Calculated properties

* amorphous In-Ga-Zn oxide (In:Ga:Zn = 1:3:2), O atom (bonded to 1 In and 2 Ga at 1.85 to 2.22 Å), defect-free, quenched sample 2: r²SCAN (remark: such values missed their lab check; a learned potential made the glass) NQCC C_Q for ¹⁷O 4.93 MHz, η (EFG) 0.74
* aqueous species Al(NH2OH)(OH)(H2O)4²⁺, octahedral, singlet, ligand bound by 1 O on N, protonated at amine N; ligand, in any protonation state: hydroxylamine: ωB97M-V/SMD//B3LYP-D4 with no outer waters highest occupied MO energy -11.029 eV, lowest unoccupied MO energy (orbital may be spatially diffuse) 0.329 eV, continuum solvation energy -896.6 kJ/mol, dipole moment μ about the centre of mass 3.44 D
* silicon nitride, nitrogen recoil atom, β-Si3N4 lattice, recoil atom on a C3 axis with 3 Si nearest neighbors, 182-atom box at 0 K, launched along [-0.01 0.26 -0.26 -1], 64° off head-on with a bonded neighbor, launch line missing the N atom 2.4 Å ahead by 1.5 Å: r²SCAN molecular dynamics (remark: not checked against measurements; from the kinematics of one head-on collision with a free atom) minimum incident Xe ion energy to transfer the threshold displacement energy (any surviving defect) 47.1 eV, threshold electron energy for any lasting knock-on damage 95.7 keV
* clean Mo(110) surface, reaction Mo(NtBu)2(NMe2)2 → Mo(NtBu)(NMe2)2* + NtBu* (Mo(NtBu)2(NMe2)2 = bis(tert-butylimido)bis(dimethylamido)molybdenum) at a full inhibitor layer of aniline (bound by aniline → C6H6N* + ½ H2; 2.6 per nm²), less one molecule per cell,, lateral cell area 1.54 nm², under 10 Pa of gas: transition-state theory on optB88-vdW//r²SCAN+rVV10 (remark: not checked against measurements; the product can fall back, so it assumes a further step that takes 1 s; with estimated vibrations) log₁₀ of the net reaction rate per surface site (s⁻¹) at 150 °C, side reactions ignored -25.2, log₁₀ of the net reaction rate per surface site (s⁻¹) at 250 °C, side reactions ignored -24.1, log₁₀ of the net reaction rate per surface site (s⁻¹) at 350 °C, side reactions ignored -23.3
* 4H-silicon carbide (P6_3mc), Zn at the C position (ZnC), Wyckoff 2b site, 4-fold coordinated by Si, mean neighbour distance 1.88 Å: HSE Zn–Si nearest-neighbour bond length for charge +1 2.21 Å, off-centre displacement of the Zn atom at charge +1 0.01 Å, Zn–Si nearest-neighbour bond length for charge 0 2.14 Å, off-centre displacement of the Zn atom at charge 0 0.08 Å, Zn–Si nearest-neighbour bond length for charge -1 2.12 Å, off-centre displacement of the Zn atom at charge -1 0.06 Å
* rock-salt SnAs (Fm-3m), r2SCAN structure: r²SCAN resistivity–mean free path product, constant-λ approximation 9.63 ×10⁻¹⁶ Ω m²
* clean TiN (100) facet, benzoic acid adsorbed, lateral cell area: 1.16 nm²: transition-state theory on optB88-vdW//r²SCAN+rVV10 (remark: not checked against measurements) Arrhenius parameter Ea of molecular desorption at 250 °C 1.61 eV, log10 of the first-order rate constant for molecular desorption in s⁻¹ at 150 °C -0.6, log10 of the first-order rate constant for molecular desorption in s⁻¹ at 250 °C 3.1, log10 of the first-order rate constant for molecular desorption in s⁻¹ at 350 °C 5.5, log10 of the first-order rate constant for molecular desorption in s⁻¹ at 450 °C 7.3
* silicon, C–In complex (CSi–InSi), C3v-symmetric defect, net charge -1: PBEsol at r²SCAN's lattice C–Si separation averaged over 3 neighbours of the defect's carbon atom (64-site supercell, single-k-point sampling) 1.951 Å
* La6Ge3I5 (C2/m), r2SCAN-relaxed structure, b < c < a: r²SCAN + Boltzmann transport with a constant relaxation time (remark: this method missed its lab check on Hall coefficients for a constant mean free path; without dispersion, so weakly bound layers or chains may lie too far apart; so anisotropic that a polycrystal's value can lie far from the mean) direction-averaged ordinary low-field Hall coefficient RH at 295 K (negative for electrons) -24.0 ×10⁻¹⁰ m³/C
* the aqueous conversion of [MoO2(C6H5O2)2] (distorted octahedral, singlet, ligand bound by 2 phenolic O and 2 phenolic OH, protonated at coordinated phenolic O ×2) to [MoO2(C6H5O2)(C6H6O2)(OH)] (octahedral, singlet, ligand bound by 1 phenolic O and 2 phenolic OH, protonated at coordinated phenolic O ×2 and phenolic O), balanced by liquid water; ligand, in any protonation state: catecholate: ωB97M-V/SMD//B3LYP-D4 with no outer waters (remark: not checked against measurements) ΔG° at 25 °C 13.0 kJ/mol
* polar orthorhombic (Pca21) HfO2 with Be on 3.12% of the cation sites and compensating vacancies on 1.56% of the O sites, (111) film at 0% biaxial strain, one quasi-random Hf31BeO63 cell, single domain, axis 1 the long one and 3 along the polarization as counted from fluorite: r²SCAN+rVV10 (remark: not checked against measurements) e33 -1.70 C m⁻², e31 -1.55 C m⁻², e32 -1.48 C m⁻², e15 -0.19 C m⁻², e24 0.55 C m⁻²
* the reaction CH3N* → CH3* + N* on Co(0001): rev-vdW-DF2 (remark: this method missed its lab check) intrinsic activation energy of the surface step, from the adsorbed reactant 1.55 eV
* the gas-phase dissociation Nb(O)H → NbH + O: ωB97M-V//ωB97X-D3(BJ) (remark: not checked against measurements) bond dissociation energy (BDE) at 0 K 7.49 eV
* free-standing (010) slab of polar orthorhombic (Pca21) HfO2 with 6 cation layers, polar c axis, -3% in-plane biaxial strain, unpassivated: HSE06 on r²SCAN+rVV10 geometries (remark: not checked against measurements) surface formation energy (mean of both faces, relative to the equally strained crystal) 1.89 J/m2, ΔE vs. unstrained bulk m-phase (P21/c) 649.4 meV per cation, energy of the equally strained parent crystal relative to the unstrained bulk monoclinic (P21/c) phase 162.9 meV per cation, magnitude of the vacuum potential step across the slab 0.00 eV
* CO adsorbed on Ru/Si-terminated CsCl-type RuSi(110): optB88-vdW//rev-vdW-DF2 (remark: the same calculation in rev-vdW-DF2 missed its lab check) energy of adsorption (negative = exothermic) -1.72 eV, E_form (ref. CH4(g), H2O(g), H2(g)) 0.91 eV
* diffusion of the Cu vacancy along the (211) twin boundary in θ-CuAl2: r²SCAN (remark: not checked against measurements) migration energy barrier in the [01-1] direction 0.79 eV, in-plane hopping barrier perpendicular to [01-1] 0.79 eV, lowest-direction migration energy relative to bulk -0.05 eV, migration barrier in the easiest direction minus the bulk's, plus the segregation energy -0.39 eV
* the aqueous reaction HCl + Sn(OH)2(CH3)(OSn(OH)2(CH3)) → SnCl(OH)2(CH3) + Sn(OH)3(CH3), undissociated molecules at 1 mol/L in pure water, no explicit solvent: r²SCAN-D4/SMD//B3LYP-D4 (remark: checked against only a few measurements) reaction Gibbs energy ΔrG at 25 °C -73.5 kJ/mol
* the aqueous conversion of [Sr(NH3)(OH)(H2O)5]⁺ (pentagonal bipyramidal, singlet) to [Sr(NH3)(OH)(H2O)6]⁺ (square antiprismatic, singlet), balanced by liquid water: ωB97M-V/SMD//B3LYP-D4 with 12 explicit outer waters and a learned potential's vibrations (remark: not checked against measurements; unsure by about 10 kJ/mol) ΔG° at 25 °C 6.0 kJ/mol
* INT2 for Si–Ge bond cleavage in Si(SiH3)2(OH)-GeH3 (SiGe cluster model) by aqueous HF2⁻, 3 further explicit waters, etchant at 1 mol/L, associative path; at this point: with the bond broken and a new group on the center: B3LYP-D4/C-PCM distance between the central Si and the leaving Ge 3.298 Å, d(Si–F) of the new bond 1.672 Å, bond angle between the newly attached and departing groups 174 °
* gallium zinc oxide (amorphous, 1 Ga per 1 Zn), Ga atom (neighbours O at 1.84, 1.84, 1.85 and 1.91 Å; nearest metal Ga at 3.12 Å; 4.7 Å from the defect) at an O vacancy (charge +1; the missing O was bonded to 2 Ga and 1 Zn; nearest metals Ga at 1.6 Å, Zn at 2.6 Å, Ga at 2.7 Å, Ga at 3.1 Å and Zn at 3.2 Å): r²SCAN (remark: a learned potential made the glass; this form is never the stable one in HSE06) local s spin magnetization inside the PAW sphere 0.002 electrons, on-site p spin magnetisation within the PAW radius 0.001 electrons, nd↑ − nd↓ in the atom's PAW sphere 0.001 electrons
* gaseous Ir(C5Me5), name: (pentamethylcyclopentadienyl)iridium: ωB97M-V without VV10//ωB97X-D3(BJ) (remark: a ground state's spin is unsure) net dipole moment 2.17 D
* isolated neutral Tc–Te atom pair, most stable electronic state found: scalar-relativistic r²SCAN energy of the second-lowest electron configuration found relative to the lowest at r = 1.4 Å 0.50 eV, energy of the second-lowest electron configuration found relative to the lowest at r = 1.5 Å 0.36 eV, energy of the second-lowest electron configuration found relative to the lowest at r = 1.6 Å 0.41 eV, energy of the second-lowest electron configuration found relative to the lowest at r = 1.8 Å 0.10 eV, energy of the second-lowest electron configuration found relative to the lowest at r = 2 Å 0.49 eV, energy of the second-lowest electron configuration found relative to the lowest at r = 2.2 Å 0.78 eV
* single interstitial Mo atom in a-Ta2O5, total cell charge +1, mean over cells of the lowest-energy site: r²SCAN (remark: this method missed its lab check; a learned potential made the glass) nearest-neighbour distance from Mo 2.07 Å
* amorphous InGaZnO4 (cooled at 270 K/ps), O atom (bonded to 1 In, 1 Ga and 1 Zn; 3.63 Å from the defect) at interstitial H (charge -1; as a hydroxyl; nearest metals Zn at 2.5 Å, Ga at 2.8 Å, In at 2.9 Å, Zn at 3.0 Å and Ga at 3.1 Å): LAK on r²SCAN geometries (remark: such values missed their lab check; a learned potential made the glass; metals trap two of the electrons, and in HSE06 such forms are almost never as stable as charge +1; includes a lasting rearrangement of the glass) NQCC C_Q for ¹⁷O 4.59 MHz